H-covered Si(110), reaction SnCl2(g) + H* → SnHCl2* (insertion in a surface bond) at a surface Si atom, 1.25 nm² cell by rev-vdW-DF2//r2SCAN+rVV10 (remark: not checked against measurements) => E<sub>ads</sub> before reaction (negative = bound) -0.57 eV, ΔE from reactants at infinite separation to product -0.26 eV
non-crystalline SiO<sub>2</sub> with 4.1 F atoms per square nanometre, ligand transfer F* + SiCl2(CH3)2 → Cl* + SiFCl(CH3)2, which hands Cl to a top Si atom (originally bonded to 3 O and 1 F), surface unit cell of 1.45 nm² by r2SCAN+rVV10 (remark: not checked against measurements; one patch of a glass that a learned potential made) => reactant adsorption energy before reaction (negative means binding) -0.55 eV, ΔE<sub>r</sub> from isolated reactants to desorbed products 0.10 eV, E(adsorbed products) − E(separated reactants) -0.18 eV, energy of the desorbed gaseous product relative to its adsorbed state 0.28 eV